formula, case, theory, remark, ionization potential [eV]
MoS2, "isolated sheet, in-plane ε_xx = ε_yy = +2.4%", DFT-PBE, -, 5.76
ScSbSe2Te, "sheet, +2% biaxial strain in its plane", WC, doubtful, 6.07
MoTe2, "isolated sheet, in-plane ε_xx = ε_yy = +0.5%", DFT (r2SCAN), -, 5.10
Ge2SSe, "sheet, +2.4% biaxial strain in its plane", HSE06@PBE, -, 5.23
SbVC2, "sheet, +1.2% biaxial strain in its plane", DFT-PBEsol, doubtful, 5.85
WS2, "isolated sheet, at the lattice parameters of WSe2", LAK, -, 5.60
BSb, "isolated sheet, in-plane ε_xx = ε_yy = +1.2%", DFT (r2SCAN), -, 4.72
SnSe2, isolated sheet, PW91, -, 6.14